{"compound": "Ag3SiTe4", "space_group": "Pmn21, no. 31", "method": "r2SCAN", "density of states within about 0.4 eV of the Fermi level [states/eV per atom]": 0.479}
{"compound": "Cu3V2O8", "space_group": "P21/c", "method": "PBEsol", "remark": "not the ground state; doubtful: the moment doesn't fit the electron count, so bands are partly filled on this k-mesh", "density of states within about 0.4 eV of the Fermi level [states/eV per atom]": 0.276, "spin polarisation near the Fermi level [%]": -24.52, "largest spin moment on one atom [μB]": 0.551}
{"compound": "Ge5As", "space_group": "C2/m, no. 12", "method": "PBEsol+D3(BJ)", "density of states within about 0.4 eV of the Fermi level [states/eV per atom]": 0.462}
{"compound": "SnAuPd4Cu2", "space_group": "Amm2, no. 38", "method": "mBEEF", "density of states within about 0.4 eV of the Fermi level [states/eV per atom]": 0.349}